Computed values

* fluorinated monoclinic HfO2(-111) surface (18.3 F/nm²), surface F atom (bonded to Hf; 0.5 Å below the adsorbate-free surface's top heavy atom) beside intact adsorbed HNMe2, adsorbate coverage of 0.76 per nm²: r2SCAN on r2SCAN+rVV10 geometries (remark: the surface is metastable, as it has a lower form; a bond of the surface opens) ground-state Bader charge of F -0.68 e, Bader charge of F with the core hole (hole charge included) 0.04 e